Simulation summary

Ta2WGe3Si3 (C2), (001) surface, 19.8 Å film
functional: r2SCAN
specific surface energy: 1.9 J/m²

Li4IrO4 (I4/m), (101) surface, 9.8 Å film
functional: MACE-MPA-0 (machine-learned potential)
remark: not the ground state
specific surface energy: 0.6 J/m²

SrRuGe3 (#107), (1 0 0) surface, d_slab = 11.1 Å
functional: MACE-MPA-0 (machine-learned potential)
specific surface energy: 0.8 J/m²

BaCaIrGa (#160), (11-20) surface, d_slab = 6.5 Å
functional: PBEsol
specific surface energy: 0.8 J/m²

Li2RaSnSe4 (#121), (1 0 0) surface, d_slab = 3.6 Å
functional: HSE06
specific surface energy: 0.3 J/m²

Zr2O (P42/mnm), (001) surface, 6.5 Å film
functional: vdW-DF3-opt2
remark: doubtful: it includes the strain energy of another functional's geometry
specific surface energy: 2.0 J/m²

HfRhAs (P-62m), (10-10) surface, 11.4 Å film
functional: PET-MAD-S 1.6 (machine-learned potential)
specific surface energy: 2.1 J/m²

Fe8Al2Si (#12), (1 0 0) surface, d_slab = 5.0 Å
functional: HISS
remark: doubtful: it includes the strain energy of another functional's geometry
specific surface energy: 1.5 J/m²

Ti2CAs (R-3m), (11-20) surface, 7.9 Å film
functional: HSE06
remark: doubtful: it includes the strain energy of another functional's geometry
specific surface energy: 1.9 J/m²

SrMg2Ag2Sn2 (R-3m), (10-10) surface, 6.8 Å film
functional: HSE06
remark: doubtful: it includes the strain energy of another functional's geometry
specific surface energy: 0.9 J/m²

alpha-Zr2N2S, (11-20) surface, d_slab = 3.6 Å
functional: r2SCAN
specific surface energy: 1.6 J/m²

Ti13Ni2 (P-1), (010) surface, 12.8 Å film
functional: HISS
remark: doubtful: it includes the strain energy of another functional's geometry
specific surface energy: 2.4 J/m²

KYTe2 (#166), (10-10) surface, d_slab = 10.2 Å
functional: MACE-MPA-0 (machine-learned potential)
specific surface energy: 0.8 J/m²

Ta4IrCo (#124), (1 0 1) surface, d_slab = 7.8 Å
functional: PET-OMat-S (machine-learned potential)
specific surface energy: 2.5 J/m²

HfTa4Si3 (I4/mcm), (101) surface, 11.3 Å film
functional: TM
remark: doubtful: it includes the strain energy of another functional's geometry
specific surface energy: 2.4 J/m²

cubic double perovskite Ba2YMoO6, (1 1 0) surface, d_slab = 11.8 Å
functional: r2SCAN+SOC
remark: doubtful: it includes the strain energy of another functional's geometry
specific surface energy: 1.3 J/m²

ScHfIr2 (#139), (1 0 0) surface, d_slab = 8.8 Å
functional: optB88-vdW
remark: doubtful: it includes the strain energy of another functional's geometry
specific surface energy: 2.0 J/m²

Sc3ZnGa3Ge2 (#189), (10-10) surface, d_slab = 17.6 Å
functional: r2SCAN+D3(BJ)
specific surface energy: 1.3 J/m²

MoCo2 (#63), (0 0 1) surface, d_slab = 4.1 Å
functional: PBEsol
specific surface energy: 2.9 J/m²

YCo2Si2 (#139), (1 0 0) surface, d_slab = 5.7 Å
functional: r2SCAN
specific surface energy: 2.3 J/m²

YInO3 (Pnma), (001) surface, 10.9 Å film
functional: HSE06
specific surface energy: 1.4 J/m²

PbGe2F6 (#12), (0 1 0) surface, d_slab = 10.4 Å
functional: r2SCAN
specific surface energy: 0.1 J/m²

Cr2As (#129), (1 0 0) surface, d_slab = 10.5 Å
functional: PET-OMat-S (machine-learned potential)
specific surface energy: 1.6 J/m²

BaPdZn2 (#63), (0 0 1) surface, d_slab = 3.8 Å
functional: r2SCAN
specific surface energy: 0.7 J/m²